Calculated properties

crystal & space group & system & lab value & theory & remark & result \\
\hline
tetragonal ordered Nb$_{0.5}$Ta$_{0.5}$C & P4/mmm, no. 123 & - & - & GGA-PBEsol & - & V/N 11.0 Å³ per atom \\
YbCrMnBi2 & P3m1 & - & - & PET-OMat-S (machine-learned potential) & doubtful: it relaxed to a cell whose proportions differ from the given one's by over 8%; without LO-TO splitting & highest optical phonon frequency at Γ 162 cm⁻¹ \\
orthorhombic FePt$_{2}$Ni$_{9}$ & Cmmm, no. 65 & - & - & SevenNet-0 (machine-learned potential) & - & VRH shear modulus G 54.57 GPa; E$_{Hill}$ 150.6 GPa \\
Ag & Fm-3m & - & C44 46.1 GPa (single crystal), Poisson's ratio 0.38 (298 K), longitudinal speed of sound 3704 m/s (293 K), transverse speed of sound 1.59 km/s (293 K, isotropic solid), Debye temperature 215 K (fcc, 298 K) & AM05 & - & single-crystal elastic constant C44 53.92 GPa; Poisson's ratio from the Hill-averaged bulk and shear moduli 0.361; longitudinal acoustic velocity (polycrystalline average) 3.871 km/s; transverse acoustic velocity v$_{T}$ in polycrystalline form 1.807 km/s; Debye characteristic temperature from elastic data 237.2 K \\
trigonal Si$_{6}$GeC$_{5}$ & P31m, no. 157 & +3% [11$\bar{2}$0] uniaxial strain & - & r2SCAN meta-GGA & - & harmonic mean of the directional hole effective masses 0.512 m0; stress along the uniaxial loading direction (positive for tension) 11.46 GPa \\
LaReZn2 & P4/mmm & - & - & RPBE & - & calculated E$_{g}$ 0.00 eV \\
tetragonal In$_{2}$ScAlN$_{4}$ & I$\bar{4}$, no. 82 & keeping the In$_{2}$GaAlN$_{4}$ lattice & - & GGA-PBEsol & - & calculated E$_{g}$ 1.89 eV \\
rhombohedral LiNbMoO$_{6}$ & R3, no. 146 & - & - & GGA-PBEsol & doubtful: it includes the strain energy of another functional's geometry & E$_{form}$ -2.31 eV per atom \\